Within r²SCAN, CdTeSe2 (C2/m) is found to have an atomic volume of 26.6 Å^3/atom.

Within HSE, W2B3 (Cmcm) is found to have a mean density of states in a window of roughly ±0.4 eV centred on EF of 0.309 states/eV per atom.

AgCuCdSnS4 (I-4) was studied in MACE-MPA-0 (machine-learned potential), where its incompressibility equals 53 GPa.

Ca2Pd2Al2SiGe (Pm) (1:1 superlattice) was studied in r²SCAN, where its E_f equals -0.64 eV atom⁻¹.